Simulation summary

When the recoil ejection of HCl from the surface of hydroxylated monoclinic HfO2(001), with 7.6 bridging OH per nm², then modified (added HCl: 7.6 per nm²) (0 K, 1.06 nm² cell, one trajectory, 0.3624 eV kick of HCl as one unit along the outward surface normal, not covalently bound, Cl outermost) is calculated with r2SCAN molecular dynamics, the HCl center-of-mass kinetic energy along the surface normal at 38.8 fs is 0.28 eV, the HCl center-of-mass kinetic energy along the surface normal at 83.8 fs is 0.19 eV and the HCl center-of-mass kinetic energy along the surface normal at 139.3 fs is 0.12 eV.